First-principles data

According to HSE06, hexagonal AlCd (P6̄m2) (3 + 3 superlattice) (remark: doubtful: differences from other cells or methods may come from unequal k-meshes, smearings or other settings) has a density of states within about 0.4 eV of the Fermi energy of 0.306 states/eV per atom.

According to GAM, orthorhombic TiTaNbAl₉ (Fmm2) has a density of states within about 0.4 eV of the Fermi energy of 0.270 states/eV per atom.

According to LDA, LiCo6P4 (P-6m2) has a density of states within about 0.4 eV of the Fermi energy of 0.548 states/eV per atom.

At the PBEsol level, orthorhombic Cu₂CoSiSe₄ (Fmm2) shows a density of states within about 0.4 eV of the Fermi energy of 0.462 states/eV per atom and a maximum local spin moment of 1.907 Bohr magnetons.

At the MS-B86bl level, rhombohedral Bi₄Al₃N₇ (R3m) shows a density of states within about 0.4 eV of the Fermi energy of 0.247 states/eV per atom.

At the r2SCAN level, tetragonal ZrVGe (I4/mmm) shows a density of states within about 0.4 eV of the Fermi energy of 0.577 states/eV per atom.

According to r2SCAN, hexagonal Mo₃GaC₂ (P6₃/mmc) (on the lattice of V3GaC2) has a density of states within about 0.4 eV of the Fermi energy of 0.610 states/eV per atom.

At the HSE12s level, tetragonal ZrNbAl (I4/mmm) shows a density of states within about 0.4 eV of the Fermi energy of 0.695 states/eV per atom.

At the r2SCAN-L level, L12 TiPt₃ (Pm3̄m) shows a density of states within about 0.4 eV of the Fermi energy of 0.755 states/eV per atom.

At the HSE06 level, Zr2HfNbSe8 (C2/m) (+1% biaxial strain in the (100) plane) shows a density of states within about 0.4 eV of the Fermi energy of 0.302 states/eV per atom.

At the optB86b-vdW level, hexagonal NbTe₂ (niobium ditelluride) (P6₃/mmc) shows a density of states within about 0.4 eV of the Fermi energy of 0.667 states/eV per atom.

At the HSE06 level, orthorhombic MgLaScCd (Imm2) shows a density of states within about 0.4 eV of the Fermi energy of 0.799 states/eV per atom.

According to LDA, monoclinic Ni₂BiPTe₂ (Pm) has a density of states within about 0.4 eV of the Fermi energy of 0.524 states/eV per atom and an alloy formation enthalpy from the P3m1 parent compounds NiPTe and NiBiTe of 11.56 meV per atom.

According to HSE06, orthorhombic LiInMn₂Sn₂ (Imma) has a density of states within about 0.4 eV of the Fermi energy of 0.292 states/eV per atom and a maximum local spin moment of 4.406 Bohr magnetons.

At the HSE06 level, orthorhombic La₃Y₃Zn₃AlGa₂ (Imm2) shows a density of states within about 0.4 eV of the Fermi energy of 0.565 states/eV per atom.

At the HSE06 level, orthorhombic Co₅Ge (Amm2) (remark: doubtful: this method may have relaxed the cell to another structure than the given one) shows a density of states within about 0.4 eV of the Fermi energy of 0.313 states/eV per atom and a spin polarization near EF of -36.39 %.

At the r2SCAN level, tetragonal VPd₂Ag (I4/mmm) (on the lattice of VPd2Cu) shows a density of states within about 0.4 eV of the Fermi energy of 0.609 states/eV per atom and a maximum local spin moment of 1.937 Bohr magnetons.

According to PBEsol+SOC, VCl3 (R-3c) has a density of states within about 0.4 eV of the Fermi energy of 0.646 states/eV per atom, a maximum local spin moment of 1.907 Bohr magnetons and a maximum absolute local orbital moment of 0.045 Bohr magnetons.

According to PBEsol, rhombohedral LaBiFe₂O₆ (R32) has a density of states within about 0.4 eV of the Fermi energy of 0.579 states/eV per atom, a spin polarization near EF of -61.96 % and a maximum local spin moment of 2.568 Bohr magnetons.

At the LDA level, orthorhombic Ba₂AuCuAs₂ (Amm2) shows a density of states within about 0.4 eV of the Fermi energy of 0.160 states/eV per atom.

According to HSE06, orthorhombic YRh₂AlGa (Fmm2) has a density of states within about 0.4 eV of the Fermi energy of 0.392 states/eV per atom, a maximum zone-centre vibrational frequency of the computational cell of 364.0 cm-1 and an alloy formation enthalpy from the I4/mmm parent compounds YRh₂Ga₂ and YRh₂Al₂ of -5.632 meV per atom.

According to PBEsol, AlGa11 (Cm) has a density of states within about 0.4 eV of the Fermi energy of 0.270 states/eV per atom and a maximum zone-centre vibrational frequency of the computational cell of 359.5 cm-1.

According to optB88-vdW, tetragonal MnPt (platinum manganese) (P4/mmm) has a density of states within about 0.4 eV of the Fermi energy of 0.559 states/eV per atom and a maximum local spin moment of 3.608 Bohr magnetons. As measured, MnPt (P4/mmm) has an ordered moment of 4.3 μB (for Mn, neutron diffraction).

According to LDA, Ca4Co (Pm-3m) has a density of states within about 0.4 eV of the Fermi energy of 0.985 states/eV per atom.